DFT results

According to r2SCAN+rVV10, the reaction Si-O + H2O → Si-OH + H-O of one molecule with one Si-O bond in non-crystalline CaMgSi2O6 (at one 1.68 Å bond picked as typical, with the attacked Si bonded to 4 O, and the leaving O to 2 Si and 1 Ca at angles of 89° and 124° to the bond, in the product) (remark: a learned potential made the glass; other bonds change too) has an attacked-Si Bader charge of 3.20 e, an atoms-in-molecules (AIM) net charge of the leaving oxygen of -1.49 e, a QTAIM charge of the molecule's O atom of -1.46 e and an atoms-in-molecules (AIM) net charge of the transferred hydrogen of 0.64 e.

According to r2SCAN+rVV10, the reaction Si-O + NH3 → Si-NH2 + H-O of one molecule with one Si-O bond in Si32C16O48H32 supercell representing OSG (SiCOH) with one CH2 bridge per three oxygen bridges (at one 1.62 Å bond picked for a low product, with the attacked Si bonded to 4 O, and the leaving O to 2 Si at an angle of 131° to the bond, with the molecule beside it, before it reacts) (remark: the glass is a bond-switching model) has an attacked-Si Bader charge of 3.27 e, an atoms-in-molecules (AIM) net charge of the leaving oxygen of -1.64 e, a QTAIM charge of the molecule's N atom of -1.18 e and an atoms-in-molecules (AIM) net charge of the transferred hydrogen of 0.39 e.

At the r2SCAN+rVV10 level, the reaction Si-C + NH3 → Si-NH2 + H-C of one molecule with one Si-C bond in amorphous SiOCN with 11% H (modelled as Si40O40N18C10H14) (at one 1.98 Å bond picked for a low transition state and for a low product, with the attacked Si bonded to 2 O, 1 N and 1 C, and the leaving C to 2 H and 2 Si at angles of 97°, 109° and 140° to the bond, in the product) (remark: the glass is a bond-switching model) shows an attacked-Si Bader charge of 3.20 e, an atoms-in-molecules (AIM) net charge of the leaving carbon of -0.78 e, a QTAIM charge of the molecule's N atom of -1.66 e and an atoms-in-molecules (AIM) net charge of the transferred hydrogen of 0.02 e.

According to r2SCAN+rVV10, the reaction Si-O + H2O → Si-OH + H-O of one molecule with one Si-O bond in amorphous SiO2 with one OH group to six Si (modelled as Si36O75H6) (at one 1.62 Å bond picked as typical, with the attacked Si bonded to 4 O, and the leaving O to 2 Si at an angle of 131° to the bond, with the molecule beside it, before it reacts) (remark: the glass is a bond-switching model) has an attacked-Si Bader charge of 3.27 e, an atoms-in-molecules (AIM) net charge of the leaving oxygen of -1.62 e, a QTAIM charge of the molecule's O atom of -1.27 e and an atoms-in-molecules (AIM) net charge of the transferred hydrogen of 0.63 e.

At the r2SCAN+rVV10 level, the reaction Si-O + CH3OH → Si-OCH3 + H-O of one molecule with one Si-O bond in amorphous SiO2 (at one 1.62 Å bond picked for a low product, with the attacked Si bonded to 4 O, and the leaving O to 2 Si at an angle of 143° to the bond, with the molecule beside it, before it reacts) (remark: a learned potential made the glass) shows an attacked-Si Bader charge of 3.26 e, an atoms-in-molecules (AIM) net charge of the leaving oxygen of -1.63 e, a QTAIM charge of the molecule's O atom of -1.18 e and an atoms-in-molecules (AIM) net charge of the transferred hydrogen of 0.61 e.

At the r2SCAN+rVV10 level, the reaction Si-CH3 + HF → Si-F + CH4 of one molecule with one Si-CH3 bond in amorphous SiC:H dielectric whose H atomic fraction is 42% (represented by Si40C44H60) (at one 1.86 Å bond picked as typical, with the attacked Si bonded to 4 C, and the leaving C to 3 H and 1 Si at angles of 107°, 113° and 114° to the bond, with the molecule beside it, before it reacts) (remark: the glass is a bond-switching model) shows an attacked-Si Bader charge of 2.75 e, an atoms-in-molecules (AIM) net charge of the leaving carbon of -0.74 e, a QTAIM charge of the molecule's F atom of -0.80 e and an atoms-in-molecules (AIM) net charge of the transferred hydrogen of 0.72 e.

According to r2SCAN+rVV10, the reaction Si-N + H2O → Si-OH + H-N of one molecule with one Si-N bond in a-SiCN:H with 21 at.% H (modeled as Si46N32C26H28) (at one 1.79 Å bond picked as typical, with the attacked Si bonded to 3 N and 1 C, and the leaving N to 3 Si at angles of 116° and 120° to the bond, with the molecule beside it, before it reacts) (remark: the glass is a bond-switching model) has an attacked-Si Bader charge of 3.02 e, an atoms-in-molecules (AIM) net charge of the leaving nitrogen of -2.29 e, a QTAIM charge of the molecule's O atom of -1.27 e and an atoms-in-molecules (AIM) net charge of the transferred hydrogen of 0.63 e.

According to r2SCAN+rVV10, the reaction Si-CH3 + HCl → Si-Cl + CH4 of one molecule with one Si-CH3 bond in a-SiCN:H with 39 at.% H (modeled as Si36N22C28H54) (at one 1.87 Å bond picked as typical, with the attacked Si bonded to 1 H and 3 C, and the leaving C to 3 H and 1 Si at angles of 105°, 113° and 114° to the bond, in the product) (remark: the glass is a bond-switching model) has an attacked-Si Bader charge of 2.76 e and a QTAIM charge of the molecule's Cl atom of -0.78 e.

At the r2SCAN+rVV10 level, the reaction Si-O + H2O → Si-OH + H-O of one molecule with one Si-O bond in non-crystalline Na2Si2O5 (at one 1.58 Å bond picked as typical, with the attacked Si bonded to 4 O, and the leaving O to 1 Si and 3 Na at angles of 92°, 108° and 132° to the bond, with the molecule beside it, before it reacts) (remark: a learned potential made the glass; other bonds change too) shows an attacked-Si Bader charge of 3.24 e, an atoms-in-molecules (AIM) net charge of the leaving oxygen of -1.62 e, a QTAIM charge of the molecule's O atom of -1.32 e and an atoms-in-molecules (AIM) net charge of the transferred hydrogen of 0.58 e.

At the r2SCAN+rVV10 level, the reaction Si-O + H2 → Si-H + H-O of one molecule with one Si-O bond in non-crystalline HfSiO4 (at one 1.59 Å bond picked for a low transition state, with the attacked Si bonded to 4 O, and the leaving O to 1 Si and 1 Hf at an angle of 103° to the bond, at the transition state) (remark: a learned potential made the glass; the attacked bond doesn't fully break) shows an attacked-Si Bader charge of 3.21 e, an atoms-in-molecules (AIM) net charge of the leaving oxygen of -1.42 e, an AIM charge on the attacking hydrogen atom from the reactant molecule of -0.53 e and an atoms-in-molecules (AIM) net charge of the transferred hydrogen of 0.49 e.

According to r2SCAN+rVV10, the reaction Si-C + NH3 → Si-NH2 + H-C of one molecule with one Si-C bond in amorphous SiBCN network in which 8% of the atoms are hydrogen (simulation cell Si28B24N54C8H10) (cleavage product of one typical scissile bond (1.81 Å), from attack at Si bearing 2 N and 2 C, leaving-group C attached to 2 B and 2 Si at 81°, 104° and 132° to the original bond) (remark: the glass is a bond-switching model; other bonds change too; the attacked bond doesn't fully break) has an attacked-Si Bader charge of 2.97 e, an atoms-in-molecules (AIM) net charge of the leaving carbon of -2.27 e, a QTAIM charge of the molecule's N atom of -1.50 e and an atoms-in-molecules (AIM) net charge of the transferred hydrogen of 0.11 e.

At the r2SCAN+rVV10 level, the reaction Si-O + HCl → Si-Cl + H-O of one molecule with one Si-O bond in fluorosilicate glass (SiOF) with 7 atomic percent fluorine (model composition Si36F8O68) (at one 1.59 Å bond picked as typical, with the attacked Si bonded to 1 F and 3 O, and the leaving O to 2 Si at an angle of 153° to the bond, in the product) (remark: the glass is a bond-switching model; the attacked bond doesn't fully break) shows an attacked-Si Bader charge of 3.21 e, an atoms-in-molecules (AIM) net charge of the leaving oxygen of -1.52 e, a QTAIM charge of the molecule's Cl atom of -0.75 e and an atoms-in-molecules (AIM) net charge of the transferred hydrogen of 0.69 e.

According to r2SCAN+rVV10, the reaction Si-O + HF → Si-F + H-O of one molecule with one Si-O bond in amorphous silicon oxycarbide with 9% C and no H (modelled as Si42C10O64) (at one 1.63 Å bond picked as typical, with the attacked Si bonded to 4 O, and the leaving O to 2 Si at an angle of 134° to the bond, with the molecule beside it, before it reacts) (remark: the glass is a bond-switching model) has an attacked-Si Bader charge of 3.26 e, an atoms-in-molecules (AIM) net charge of the leaving oxygen of -1.63 e, a QTAIM charge of the molecule's F atom of -0.79 e and an atoms-in-molecules (AIM) net charge of the transferred hydrogen of 0.75 e.

At the r2SCAN+rVV10 level, the reaction Si-O + H2 → Si-H + H-O of one molecule with one Si-O bond in non-crystalline Si2N2O (pre-reaction complex at one representative 1.65 Å Si–O bond, attacked Si coordinated by 1 O and 3 N, leaving O by 2 Si, Si–O–Si angle 115°) (remark: a learned potential made the glass) shows an attacked-Si Bader charge of 3.13 e, an atoms-in-molecules (AIM) net charge of the leaving oxygen of -1.65 e, an AIM charge on the attacking hydrogen atom from the reactant molecule of 0.01 e and an atoms-in-molecules (AIM) net charge of the transferred hydrogen of -0.02 e.

According to r2SCAN+rVV10, the reaction Si-O + NH3 → Si-NH2 + H-O of one molecule with one Si-O bond in low-k organosilicate glass (SiCOH) with a 1:1 CH3:Si ratio (Si22C22O33H66 supercell) (at one 1.63 Å bond picked for a low transition state, with the attacked Si bonded to 3 O and 1 C, and the leaving O to 2 Si at an angle of 140° to the bond, before the molecule comes) (remark: the glass is a bond-switching model) has an attacked-Si Bader charge of 3.16 e and an atoms-in-molecules (AIM) net charge of the leaving oxygen of -1.64 e.

At the r2SCAN+rVV10 level, the reaction Si-O + HCl → Si-Cl + H-O of one molecule with one Si-O bond in organosilicate glass (SiCOH) in porous form (methyl:Si = 2:3, cell formula Si27C18O45H54) (at one 1.63 Å bond picked for a low transition state, with the attacked Si bonded to 3 O and 1 C, and the leaving O to 2 Si at an angle of 144° to the bond, before the molecule comes) (remark: the glass is a bond-switching model) shows an attacked-Si Bader charge of 3.16 e and an atoms-in-molecules (AIM) net charge of the leaving oxygen of -1.65 e.

At the r2SCAN+rVV10 level, the reaction Si-N + NH3 → Si-NH2 + H-N of one molecule with one Si-N bond in non-crystalline Si4O5N2 (at one 1.81 Å bond picked for a low transition state, with the attacked Si bonded to 2 O and 2 N, and the leaving N to 3 Si at angles of 86° and 150° to the bond, at the transition state) (remark: a learned potential made the glass) shows an attacked-Si Bader charge of 3.19 e, an atoms-in-molecules (AIM) net charge of the leaving nitrogen of -2.23 e, a QTAIM charge of the molecule's N atom of -1.49 e and an atoms-in-molecules (AIM) net charge of the transferred hydrogen of 0.55 e.

At the r2SCAN+rVV10 level, the reaction Si-H + CH3OH → Si-OCH3 + H2 of one molecule with one Si-H bond in Si44N62H26 supercell representing amorphous SiN:H with 20 at% H (at one 1.48 Å bond picked for a low transition state, with the attacked Si bonded to 1 H and 3 N, and the leaving H to 1 Si, in the product) (remark: the glass is a bond-switching model) shows an attacked-Si Bader charge of 3.10 e and a QTAIM charge of the molecule's O atom of -1.39 e.

At the r2SCAN+rVV10 level, the reaction Si-O + H2O → Si-OH + H-O of one molecule with one Si-O bond in amorphous SiOₓ with x = 1.5 (modelled as Si44O66) (at one 1.64 Å bond picked as typical, with the attacked Si bonded to 4 O, and the leaving O to 2 Si at an angle of 124° to the bond, in the product) (remark: the glass is a bond-switching model) shows an attacked-Si Bader charge of 3.25 e, an atoms-in-molecules (AIM) net charge of the leaving oxygen of -1.47 e, a QTAIM charge of the molecule's O atom of -1.50 e and an atoms-in-molecules (AIM) net charge of the transferred hydrogen of 0.66 e.

At the r2SCAN+rVV10 level, the reaction Si-Si + H2O → Si-OH + H-Si of one molecule with one Si-Si bond in Si-rich a-SiN:H with 13 at.% H (Si52N56H16 model) (at one 2.26 Å bond picked for a low transition state, with the attacked Si bonded to 3 N and 1 Si, and the leaving Si to 3 N and 1 Si at angles of 96°, 109° and 122° to the bond, at the transition state) (remark: the glass is a bond-switching model; the highest of 2 saddles) shows an attacked-Si Bader charge of 2.98 e, an atoms-in-molecules (AIM) net charge of the leaving silicon of 2.09 e, a QTAIM charge of the molecule's O atom of -1.42 e and an atoms-in-molecules (AIM) net charge of the transferred hydrogen of 0.17 e.

At the r2SCAN+rVV10 level, the reaction Si-N + HCl → Si-Cl + H-N of one molecule with one Si-N bond in non-crystalline Si3N4 (FS of the reaction at a single 1.65 Å bond chosen for low E_TS, 4 N around the attacked Si and 3 Si around the leaving N, its other bonds at 118° and 132° to this one) (remark: a learned potential made the glass; the molecule falls apart with no barrier; the attacked bond doesn't fully break) shows an attacked-Si Bader charge of 3.07 e, an atoms-in-molecules (AIM) net charge of the leaving nitrogen of -2.03 e, a QTAIM charge of the molecule's Cl atom of -0.76 e and an atoms-in-molecules (AIM) net charge of the transferred hydrogen of 0.42 e.